First-principles data

Within transition-state theory on r2SCAN+rVV10 (no better than guessing on published processes), the initial uptake of tricarbonyl(trimethylenemethane)ruthenium after the inhibitor butylphosphonic acid (100 Pa; a layer with a one-molecule gap in each cell wherever it stays) on clean ruthenium (0001) versus OH-terminated amorphous SiO2 (4.1 OH/nm²) (precursor partial pressure 10 Pa) (remark: this method missed its lab check on sticking probabilities; first steps on ideal surfaces, not a film's selectivity; one patch of a glass that a learned potential made; the reference surface relaxed to a lower form; the slab has a lower form; this approach missed its lab check on selectivity; uptake on Ru(0001) is rough; uptake on SiO2 may be too high) is found to have a log10(R_Ru(0001)/R_SiO2) for uptake at 150 °C of -4.7 and a log10(R_Ru(0001)/R_SiO2) for uptake at 250 °C of -3.7.